Computed values

## ZnNiVO(PO<sub>4</sub>)<sub>2</sub> (Pnma)
r2SCAN+U results
absolute value of the nuclear quadrupole coupling constant of nickel: 13.6 MHz
frequency of the uppermost Ni NQR line: 7.21 MHz
electric field gradient V<sub>zz</sub> at V: 3.80 ×10²¹ V/m²
EFG asymmetry parameter η at the V site: 0.06
absolute value of the nuclear quadrupole coupling constant of vanadium: 4.78 MHz
frequency of the uppermost V NQR line: 1.02 MHz

## SrCaPCl (P3m1)
r2SCAN+rVV10 results
absolute value of the nuclear quadrupole coupling constant of calcium: 0.943 MHz
frequency of the uppermost Ca NQR line: 0.202 MHz
electric field gradient V<sub>zz</sub> at P: 1.90 ×10²¹ V/m²
EFG asymmetry parameter η at the P site: 0.00
electric field gradient V<sub>zz</sub> at Cl: 0.72 ×10²¹ V/m²
EFG asymmetry parameter η at the Cl site: 0.00

## Hf<sub>2</sub>ZrIn (I4/mmm)
r2SCAN results
absolute value of the nuclear quadrupole coupling constant of zirconium: 46.1 MHz
frequency of the uppermost Zr NQR line: 13.8 MHz
electric field gradient V<sub>zz</sub> at In: 3.70 ×10²¹ V/m²
EFG asymmetry parameter η at the In site: 0.00
absolute value of the nuclear quadrupole coupling constant of indium: 69.1 MHz
frequency of the uppermost In NQR line: 11.5 MHz

## TiMnP (P-62m)
r2SCAN results
absolute value of the nuclear quadrupole coupling constant of manganese: 6.55 MHz
frequency of the uppermost Mn NQR line: 1.96 MHz

## Ca2CoNi3Ge4 (P-4m2)
r2SCAN results
absolute value of the nuclear quadrupole coupling constant of cobalt: 14.2 MHz
frequency of the uppermost Co NQR line: 3.03 MHz

## Ca4Ni2CuC5 (C2/m)
r2SCAN results
absolute value of the nuclear quadrupole coupling constant of copper: 47.4 MHz
frequency of the uppermost Cu NQR line: 27.4 MHz

## Hf<sub>2</sub>CuAl<sub>3</sub> (P6<sub>3</sub>/mmc)
r2SCAN results
absolute value of the nuclear quadrupole coupling constant of copper: 15.5 MHz
frequency of the uppermost Cu NQR line: 7.77 MHz
electric field gradient V<sub>zz</sub> at Al: 0.99 ×10²¹ V/m²
EFG asymmetry parameter η at the Al site: 0.34
absolute value of the nuclear quadrupole coupling constant of aluminum: 3.50 MHz
frequency of the uppermost Al NQR line: 1.03 MHz

## HfCoIn (P-62m)
r2SCAN results
absolute value of the nuclear quadrupole coupling constant of indium: 138 MHz
frequency of the uppermost In NQR line: 22.8 MHz

## Ti<sub>2</sub>Fe<sub>5</sub>AlB<sub>2</sub> (P4/mbm)
r2SCAN results
absolute value of the nuclear quadrupole coupling constant of aluminum: 0.213 MHz
frequency of the uppermost Al NQR line: 0.064 MHz
electric field gradient V<sub>zz</sub> at B: -0.32 ×10²¹ V/m²
EFG asymmetry parameter η at the B site: 0.54
absolute value of the nuclear quadrupole coupling constant of boron: 0.310 MHz
frequency of the uppermost B NQR line: 0.162 MHz

## CrVO<sub>3</sub> (R-3)
r2SCAN+U results
absolute value of the nuclear quadrupole coupling constant of vanadium: 9.69 MHz
frequency of the uppermost V NQR line: 2.08 MHz
electric field gradient V<sub>zz</sub> at O: -4.00 ×10²¹ V/m²
EFG asymmetry parameter η at the O site: 0.27
absolute value of the nuclear quadrupole coupling constant of oxygen: 2.47 MHz
frequency of the uppermost O NQR line: 0.731 MHz

## InGaS<sub>3</sub> (Cmc2<sub>1</sub>)
r2SCAN+rVV10 results
absolute value of the nuclear quadrupole coupling constant of gallium: 18.3 MHz
frequency of the uppermost Ga NQR line: 9.58 MHz

## La<sub>6</sub>As<sub>2</sub>Te<sub>3</sub>S (C2/m)
r2SCAN+rVV10 results
absolute value of the nuclear quadrupole coupling constant of sulfur: 0.983 MHz
frequency of the uppermost S NQR line: 0.495 MHz

## Na<sub>2</sub>Sc<sub>2</sub>NpS<sub>6</sub> (C2/m)
r2SCAN results
absolute value of the nuclear quadrupole coupling constant of scandium: 3.22 MHz
frequency of the uppermost Sc NQR line: 0.677 MHz

## CoCr<sub>2</sub>TiO<sub>6</sub> (R3)
r2SCAN+U results
absolute value of the nuclear quadrupole coupling constant of titanium: 18.6 MHz
frequency of the uppermost Ti NQR line: 3.99 MHz

## potassium metagermanate (Cmc2<sub>1</sub>)
r2SCAN results
absolute value of the nuclear quadrupole coupling constant of germanium: 56.8 MHz
frequency of the uppermost Ge NQR line: 9.14 MHz

## Fr<sub>2</sub>CrVS<sub>4</sub> (Fddd)
r2SCAN+rVV10 results
absolute value of the nuclear quadrupole coupling constant of sulfur: 3.16 MHz
frequency of the uppermost S NQR line: 1.63 MHz

## Mg<sub>4</sub>Rh<sub>7</sub>As<sub>6</sub> (Im-3m)
r2SCAN results
absolute value of the nuclear quadrupole coupling constant of arsenic: 13.0 MHz
frequency of the uppermost As NQR line: 6.49 MHz

## TiTa<sub>2</sub>Sn (P4/mmm)
r2SCAN results
absolute value of the nuclear quadrupole coupling constant of tantalum: 1571 MHz
frequency of the uppermost Ta NQR line: 332 MHz
electric field gradient V<sub>zz</sub> at Sn: 1.88 ×10²¹ V/m²
EFG asymmetry parameter η at the Sn site: 0.00

## LaScSn (I4/mmm)
r2SCAN results
absolute value of the nuclear quadrupole coupling constant of scandium: 3.86 MHz
frequency of the uppermost Sc NQR line: 0.794 MHz
electric field gradient V<sub>zz</sub> at Sn: -0.60 ×10²¹ V/m²
EFG asymmetry parameter η at the Sn site: 0.00

## C<sub>16</sub>H<sub>17</sub>AlBrNS (P-1)
r2SCAN+rVV10 results
absolute value of the nuclear quadrupole coupling constant of aluminum: 24.4 MHz
frequency of the uppermost Al NQR line: 7.30 MHz
electric field gradient V<sub>zz</sub> at S: 16.5 ×10²¹ V/m²
EFG asymmetry parameter η at the S site: 0.65
absolute value of the nuclear quadrupole coupling constant of sulfur: 27.7 MHz
frequency of the uppermost S NQR line: 14.8 MHz

## BaMg2Sn2O7 (I4/mmm)
r2SCAN results
absolute value of the nuclear quadrupole coupling constant of magnesium: 3.87 MHz
frequency of the uppermost Mg NQR line: 1.16 MHz
electric field gradient V<sub>zz</sub> at Sn: -4.17 ×10²¹ V/m²
EFG asymmetry parameter η at the Sn site: 0.00

## CuZn2F8 (C2/m)
r2SCAN results
absolute value of the nuclear quadrupole coupling constant of zinc: 5.63 MHz
frequency of the uppermost Zn NQR line: 1.69 MHz

## Sc3Mg2Zr2 (Cmmm)
r2SCAN results
absolute value of the nuclear quadrupole coupling constant of zirconium: 25.8 MHz
frequency of the uppermost Zr NQR line: 7.56 MHz

## KLiSrI4 (P21/m)
r2SCAN+rVV10 results
absolute value of the nuclear quadrupole coupling constant of lithium: 0.028 MHz
frequency of the uppermost Li NQR line: 0.015 MHz
electric field gradient V<sub>zz</sub> at Sr: 4.03 ×10²¹ V/m²
EFG asymmetry parameter η at the Sr site: 0.60
absolute value of the nuclear quadrupole coupling constant of strontium: 29.7 MHz
frequency of the uppermost Sr NQR line: 4.80 MHz